DFT results

crystal  symmetry  case  method  result  expt.
α-Si3N4  -  biaxial ε∥ = +1.6%, (10-10) plane  DFT (PBE)  c 5.751 Å; theoretical density 3.050 g/cm^3; mean nearest-neighbour distance 1.750 Å; d_min(N–first shell) 1.743 Å; maximum first-shell N–neighbour separation r_max 1.778 Å; perpendicular strain ε⊥ along the (10-10) normal -0.997 %  unstrained Si3N4 (α, P31c): a = 7.759, c = 5.613 Å, density 3.2 g/cm³ (300 K)
Nb3Co3Ge2Si  P-62m  -3% biaxial strain in the (10-10) plane  DFT (PBEsol)  c 3.557 Å; theoretical density 8.825 g/cm^3; mean nearest-neighbour distance 2.401 Å; d_min(Co–first shell) 2.283 Å; maximum first-shell Co–neighbour separation r_max 2.900 Å; perpendicular strain ε⊥ along the (10-10) normal 3.111 %  -
Fe6CoPdNi2  P4mm, no. 99  under uniaxial strain of -1.5% in the [100] direction  DFT (PBEsol)  c 16.68 Å; theoretical density 9.006 g/cm^3; mean nearest-neighbour distance 2.461 Å; d_min(Co–first shell) 2.392 Å; maximum first-shell Co–neighbour separation r_max 2.626 Å; strain averaged over the two transverse directions 0.605 %  -
W2CoAl5  P4/mmm, no. 123  under uniaxial strain of +0.5% in the [100] direction  DFT (PBEsol)  c 8.172 Å; theoretical density 8.157 g/cm^3; mean nearest-neighbour distance 2.645 Å; d_min(W–first shell) 2.645 Å; maximum first-shell W–neighbour separation r_max 2.846 Å; strain averaged over the two transverse directions -0.178 %  -